Relaxed structures from a DFT study of the reaction HI* → H* + I* on Ir(111) precovered with 7.8 Cl per nm²

They can include metastable forms and reference structures, such as a clean host or a free molecule. Learned potentials proposed many of the starting structures, and made any amorphous part.

A slab (Cl8Ir96), relaxed in rev-vdW-DF2 with the first 64 atoms held:
104
Lattice="10.9144 0 0 -5.4572 9.4522 0 0 0 27.5" pbc="T T F"
Ir 1.364 0.788 6
Ir 4.093 0.788 6
Ir 6.822 0.788 6
Ir 9.55 0.788 6
Ir 0 3.151 6
Ir 2.729 3.151 6
Ir 5.457 3.151 6
Ir 8.186 3.151 6
Ir -1.364 5.514 6
Ir 1.364 5.514 6
Ir 4.093 5.514 6
Ir 6.822 5.514 6
Ir -2.729 7.877 6
Ir 0 7.877 6
Ir 2.729 7.877 6
Ir 5.457 7.877 6
Ir 0 0 8.228
Ir 2.729 0 8.228
Ir 5.457 0 8.228
Ir 8.186 0 8.228
Ir -1.364 2.363 8.228
Ir 1.364 2.363 8.228
Ir 4.093 2.363 8.228
Ir 6.822 2.363 8.228
Ir -2.729 4.726 8.228
Ir 0 4.726 8.228
Ir 2.729 4.726 8.228
Ir 5.457 4.726 8.228
Ir -4.093 7.089 8.228
Ir -1.364 7.089 8.228
Ir 1.364 7.089 8.228
Ir 4.093 7.089 8.228
Ir 0 1.575 10.456
Ir 2.729 1.575 10.456
Ir 5.457 1.575 10.456
Ir 8.186 1.575 10.456
Ir -1.364 3.938 10.456
Ir 1.364 3.938 10.456
Ir 4.093 3.938 10.456
Ir 6.822 3.938 10.456
Ir -2.729 6.301 10.456
Ir 0 6.301 10.456
Ir 2.729 6.301 10.456
Ir 5.457 6.301 10.456
Ir -4.093 8.665 10.456
Ir -1.364 8.665 10.456
Ir 1.364 8.665 10.456
Ir 4.093 8.665 10.456
Ir 1.364 0.788 12.684
Ir 4.093 0.788 12.684
Ir 6.822 0.788 12.684
Ir 9.55 0.788 12.684
Ir 0 3.151 12.684
Ir 2.729 3.151 12.684
Ir 5.457 3.151 12.684
Ir 8.186 3.151 12.684
Ir -1.364 5.514 12.684
Ir 1.364 5.514 12.684
Ir 4.093 5.514 12.684
Ir 6.822 5.514 12.684
Ir -2.729 7.877 12.684
Ir 0 7.877 12.684
Ir 2.729 7.877 12.684
Ir 5.457 7.877 12.684
Ir 2.736 0.003 14.855
Ir 8.191 0.003 14.926
Ir -1.35 2.362 14.875
Ir 1.365 2.368 14.941
Ir 4.084 2.369 14.893
Ir 6.818 2.356 14.877
Ir -2.726 4.732 14.878
Ir 0.008 4.713 14.938
Ir 5.463 4.733 14.941
Ir -4.087 7.077 14.943
Ir -1.354 7.099 14.884
Ir 1.361 7.074 14.917
Ir 5.467 9.433 14.886
Ir 5.477 0.004 14.957
Ir 2.741 4.734 14.976
Ir 4.102 7.085 14.953
Ir 8.16 1.558 17.043
Ir -1.335 3.905 17.044
Ir 6.841 3.961 17.038
Ir -4.053 8.649 17.05
Ir 0.015 1.553 17.082
Ir 2.716 1.56 17.054
Ir 5.455 1.571 17.111
Ir 4.099 3.921 17.112
Ir -2.704 6.309 17.088
Ir -0.023 6.308 17.08
Ir 2.717 6.306 17.122
Ir -1.352 8.693 17.057
Ir 1.366 8.655 17.132
Ir 4.146 8.68 17.084
Ir 1.369 3.928 17.165
Ir 5.474 6.291 17.165
Cl 8.19 3.147 18.986
Cl 10.226 0.429 19.14
Cl 4.816 2.779 19.148
Cl -1.363 6.258 19.139
Cl -2.728 9.443 19.057
Cl 2.084 7.513 19.164
Cl 1.335 3.837 19.474
Cl 5.587 6.306 19.473
